r²SCAN predicts that an O atom (bonded to 2 In and 2 Zn; 3.40 Å from the defect) at an O vacancy holding two H (charge +2; as one H on metal and a hydroxyl; the missing O was bonded to 3 In and 1 Ga; nearest metals Ga at 1.9 Å, In at 2.3 Å, In at 2.4 Å, In at 2.6 Å and In at 3.5 Å) in amorphous InGaZnO4 of low density (5.53 g/cm³) (remark: not checked against measurements; a learned potential made the glass; includes a lasting rearrangement of the glass; without the cell's charged background, about 0.2 eV higher per unit of positive charge; with the core hole its sign may differ) has an initial-state O 1s core-level binding energy shift relative to the O average in the defect-free film of -0.17 eV and an O 1s BE shift (initial state only, same atom, defective minus pristine) of 0.17 eV.